Li$_{8}$GeO$_{6}$ (space group Cm) by r2SCAN -> net magnetic moment 0.00 μB per atom
GaH$_{2}$(NH$_{2}$) (space group Amm2) by HSE06+D3 -> net magnetic moment 0.00 μB per atom
TiNbRu$_{2}$ (space group R$\bar{3}$m) by PBEsol -> net magnetic moment 0.00 μB per atom
Sc3SnN (space group Pm-3m) by PBEsol -> net magnetic moment 0.00 μB per atom
SrAu$_{2}$Bi$_{2}$ (space group P2$_{1}$/m) by PBE -> net magnetic moment 0.00 μB per atom
BiNbS$_{2}$ (space group P$\bar{6}$m2) by rev-vdW-DF2 -> net magnetic moment 0.00 μB per atom
CsTaMoO$_{6}$ (space group Cc) by r2SCAN -> net magnetic moment 0.00 μB per atom
K$_{2}$Be$_{2}$TeS$_{4}$ (space group Cccm) by r²SCAN+rVV10 -> net magnetic moment 0.00 μB per atom